At the PBEsol level, AgAlPt3O8 [R3m] (+2% biaxial strain in the (0001) plane, other dimensions held) shows an energy relative to the unstrained cell of 11.03 meV/atom and a mean in-plane stress, positive in tension of 7.724 GPa.
At the optB86b-vdW level, Sn2ZnNi [P-3m1] shows a formation energy of -0.18 eV/atom.
According to PBEsol, V3HfSi4 [Pm] (on the lattice of HfTi3Si4) has a density of states within about 0.2 eV of the Fermi level of 0.863 states/eV per atom.
According to PBE, dirhodium trioxide [R-3c] (+3% biaxial strain in the (0001) plane, other dimensions held) has a hole mass (harmonic mean over directions) of 2.048 m_e, an energy relative to the unstrained cell of 29.22 meV/atom and a mean in-plane stress, positive in tension of 13.39 GPa.
At the PBEsol level, InCu2ScO4 [P-3m1] (+2% biaxial strain in the (0001) plane) shows an energy relative to the unstrained cell of 6.456 meV/atom and a mean in-plane stress, positive in tension of 3.871 GPa.
According to PET-MAD-S 1.6 (machine-learned potential), AgNaBr2 [P4/mmm] has a volume of 25.1 Å³/atom.
According to WC, MgCdZnO3 [P3m1] (+1.5% uniaxial strain along [1-100]) has a calculated smallest direct gap of 0.893 eV.
According to PET-OMat-S (machine-learned potential), Zr4H5 [P-42m] (remark: without LO-TO splitting) has a highest zone-center phonon frequency of 1264 cm-1.